extra In atom at an interstitial site near the amorphous Al₂O₃/amorphous InGaZn₄O₇ interface, 6.4 Å into the amorphous InGaZn4O7 from interface 1, bonded to 5 O at charge +3 by r2SCAN meta-GGA (remark: one site in one model; shallow levels aren't counted; includes a wider rearrangement of the stack; the defect moves or rebonds away from this site) → stable charge state across the a-InGaZn₄O₇ band gap 3 e
near-interface Hf_Zn in an a-HfO₂/a-InGaZn₄O₇ stack, d = 1.5 Å from interface 1 into a-InGaZn₄O₇, local coordination 4 × O by r2SCAN meta-GGA (remark: one site in one model; shallow levels aren't counted; includes a wider rearrangement of the stack) → stable charge state across the a-InGaZn₄O₇ band gap 2 e